Simulation summary

At the r2SCAN+U level, ZnFeP2O7 (P21/c) shows a closest P–O contact distance of 1.50 Å, a closest Zn–O contact distance of 1.95 Å and a closest Fe–O contact distance of 2.04 Å.